Calculated properties

r²SCAN on r²SCAN+rVV10 geometries run on hydroxylated hexagonal La2O3(0001) (10.0 OH/nm²), O atom (in C4H13HfN2O; bonded to H and Hf; accepting an H bond from O) of the adsorbed product of the step O-Hf(NMe2)3* + H2O → O-Hf(NMe2)2(OH)* + HNMe2 (earlier: Hf(NMe2)4 binds at O-H and loses NMe2 as HNMe2), surface coverage 0.83 nm⁻² (remark: one of several forms of this termination; the surface is metastable, as it has a lower form; the product may have lower forms) finished: Bader charge on O in the ground state = -1.36 e